## MgHgZn2Te4 in P-4m2, no. 115, -2.25% strain along the [100] axis, no transverse cell relaxation
r2SCAN results
remark: without LO-TO splitting
top optical phonon: 292 cm-1

## Ga3PAs2 in Imm2, no. 44
HSE06+D4 results
computed smallest direct gap: 1.479 eV